DFT results

Calculations on TiTeS (P3m1) with r²SCAN+rVV10 yield a mean Ti Bader volume of 9.8 Å³, a mean Te Bader volume of 33.6 Å³ and a mean S Bader volume of 26.8 Å³.

Calculations on CoRh3 (P63/mmc) with r2SCAN meta-GGA yield a Co 3d contribution to N(EF) in states per eV per Co atom of 0.82 and a Rh 4d contribution to N(EF) in states per eV per Rh atom of 0.68.

Calculations on Cu6TiNbS8 (P-4m2) with r2SCAN meta-GGA (remark: metallic, and in good metals electrons carry most of the heat) yield a ratio of bulk to shear moduli (K/G) of 1.68, a longitudinal sound velocity vL of 4.33 km/s, a shear wave velocity of 2.49 km/s, a mean sound velocity vm of 2.77 km/s, a Debye characteristic temperature of 301 K and a minimum phonon thermal conductivity of 0.69 W/(m·K).

Calculations on Ti2RhPdCu2Al2 (P-4m2) with r2SCAN meta-GGA yield an Im ε_inter at ħω = 0.5 eV of 7.6, an Im ε_inter at ħω = 0.75 eV of 12, an Im ε_inter at ħω = 1 eV of 51, an Im ε_inter at ħω = 1.25 eV of 30, an Im ε_inter at ħω = 1.5 eV of 27 and an Im ε_inter at ħω = 2 eV of 17.

With r2SCAN meta-GGA, we obtain for CaPtGeSi (Cmcm) a Pt 5d electron count per atom (filled states) of 9.0, an EF-referenced center of mass of the occupied Pt 5d partial DOS of -4.54 eV, a Ge 4s electron count per atom (filled states) of 1.5, an EF-referenced center of mass of the occupied Ge 4s partial DOS of -8.97 eV, a Ge 4p electron count per atom (filled states) of 3.2 and an EF-referenced center of mass of the occupied Ge 4p partial DOS of -3.13 eV.

With r2SCAN meta-GGA, we obtain for Sr2CaTi3O9 (P4/mmm) a mean Sr Bader volume of 15.5 Å³, a mean Ca Bader volume of 12.2 Å³, a mean Ti Bader volume of 6.6 Å³ and a mean O Bader volume of 12.6 Å³.

Calculations on Pd4GeP (Pnma) with r2SCAN meta-GGA yield an E_form of -0.49 eV/atom.

Calculations on Pd4PtZn3 (Pmmm) with r2SCAN meta-GGA yield a volume per atom of 14.4 Å3/atom.

Calculations on Pb2AcPaSe6 (R3) with r²SCAN+rVV10 yield a formation energy relative to the convex hull of 83 meV atom⁻¹, a cohesive energy Ec of 4.64 eV/atom, a density ρ of 6.86 g/cm³ and a SOC-corrected formation energy of -1.284 eV/atom.

With r2SCAN meta-GGA, we obtain for TaCoIr (P63/mmc) an elastic tensor component C11 of 485 GPa, an elastic tensor component C12 of 231 GPa, an elastic tensor component C13 of 123 GPa, an elastic tensor component C33 of 555 GPa and an elastic tensor component C44 of 98.6 GPa.

With r2SCAN meta-GGA, we obtain for K2AsOF5 (I4mm) an O 2p electron count per atom (filled states) of 5.0, a normalized first moment of the occupied O 2p projected density of states about the VBM of -0.72 eV, a F 2p electron count per atom (filled states) of 5.6 and a normalized first moment of the occupied F 2p projected density of states about the VBM of -3.79 eV.

Calculations on Mn2RhPt (I4/mmm) with r2SCAN meta-GGA yield an Im ε_inter at ħω = 3 eV of 20 and an Im ε_inter at ħω = 5 eV of 6.2.